WMo4N5 (P-6m2), P substituting for N (site 3 of 3), 1 in 20
functional: LDA
remark: doubtful: it includes the strain energy of another functional's geometry
substitution energy E_sub: 2.37 eV

β-gallium(II) selenide, Se-site Fe, site fraction 1/16
functional: r²SCAN+rVV10
remark: doubtful: it includes the strain energy of another functional's geometry
substitution energy E_sub: 4.34 eV